{"formula": "ScAlGa2N4", "sg": "R3m", "case": "+1.6% biaxial strain in the (0001) plane, other dimensions held", "xc": "GGA-PBE", "strain energy [meV/atom]": 8.221, "average in-plane stress (tensile positive) [GPa]": 8.273}
{"formula": "Co4HfZrNi4", "sg": "Cmmm", "case": "on the lattice of Co4HfZrSi4", "xc": "r²SCAN", "calculated energy gap [eV]": 0.00}